Calculated properties

| Formula | Case | Functional | Remark | BE(Si 2p3/2) relative to E_vac of the surface prior to adsorption (single-line experimental calibration) [eV] | XPS chemical shift of Si 2p3/2 from the substrate component [eV] |
|---|---|---|---|---|---|
| α-quartz SiO2(10-10) with 7.6 vicinal silanols per nm² | Si atom (in SiH3; bonded to 3 H, and to O of the surface) of the adsorbed product of the step O-H* + SiH3(NiPr2) → O-SiH3* + HNiPr2, coverage 0.76 per nm² | PBEsol ΔSCF on r²SCAN+rVV10 geometries | its lab check passed, but had no case like this; the product may have lower forms | 107.30 | -1.23 |